Calculated properties

Within DFT-PBEsol, Pd2Si in P63/mmc is found to have a ΔHf of -0.56 eV atom⁻¹. In the lab, Pd2Si (P-62m) shows a formation enthalpy of -240 kJ/mol (298 K).
Within rMS-RPBEl, HgZn4Se2Te3 in R3m (remark: doubtful: it includes the strain energy of another functional's geometry) is found to have a ΔHf of -0.42 eV atom⁻¹.
Within DFT-HSE06, CrPt4AuP in P4/mmm is found to have a ΔHf of -0.43 eV atom⁻¹.
Within DFT-r2SCAN, Mo2Co5Ni in Amm2 (remark: doubtful: it includes the strain energy of another functional's geometry) is found to have a ΔHf of 0.09 eV atom⁻¹.
Ca2C3 in Pnnm was studied in DFT-PBEsol, where its ΔHf equals -0.12 eV atom⁻¹.
YTaN2O in P3221 was studied in DFT-PBEsol, where its ΔHf equals -2.02 eV atom⁻¹.
Na3ScCl6 in R3 was studied in DFT-PBEsol, where its ΔHf equals -1.98 eV atom⁻¹.
Within DFT-PBEsol, BeAg2F4 in I-42m is found to have a ΔHf of -1.83 eV atom⁻¹.
Al3SbSeS2 in Cm was studied in rev-vdW-DF2, where its ΔHf equals -0.39 eV atom⁻¹.
Within MACE-MPA-0 (machine-learned potential), HfTaMoS6 in R3 (remark: doubtful: it includes the strain energy of another functional's geometry) is found to have a ΔHf of -1.04 eV atom⁻¹.
Within MACE-MPA-0 (machine-learned potential), W2CoNiSi2 in R-3m is found to have a ΔHf of 0.20 eV atom⁻¹.
Within DFT-r2SCAN, PtGeO in Pca21 is found to have a ΔHf of -0.93 eV atom⁻¹.
AgGaSeSO8 in C2/m (C2/m configuration, 100% heteroatomic pairs) was studied in MACE-MPA-0+D3(BJ) (machine-learned potential), where its ΔHf equals -1.25 eV atom⁻¹.
Within mBEEF, Bi2Mo2O7 in Fd-3m (remark: doubtful: it includes the strain energy of another functional's geometry) is found to have a ΔHf of -1.66 eV atom⁻¹.
Ga4B3As7 in R3m was studied in PET-OMAD-S (machine-learned potential), where its ΔHf equals 0.01 eV atom⁻¹.
Within DFT-PBEsol, Pb3CdSe2Te2 in R-3m is found to have a ΔHf of -0.41 eV atom⁻¹.